According to RPBE on r2SCAN geometries, substitutional Sb on the Ta site in amorphous Ni₅₀Ta₅₀ (site-averaged) (remark: the same calculation in r2SCAN missed its lab check; a learned potential made the glass; only 2 sites gave a value; sites were chosen for an easy hop of the host's atom) has a vacancy-mechanism activation energy referenced to Ta self-diffusion, ΔEm − Eb with Eb positive for attraction of -0.46 eV.

At the PBEsol on r2SCAN geometries level, substitutional Ag on the Ta site in amorphous TaB₂ (site-averaged) (remark: not checked against measurements; a learned potential made the glass; some hops end in hardly any well; only 2 sites gave a value; sites were chosen for an easy hop of the host's atom) shows a vacancy-mechanism activation energy referenced to Ta self-diffusion, ΔEm − Eb with Eb positive for attraction of -2.19 eV.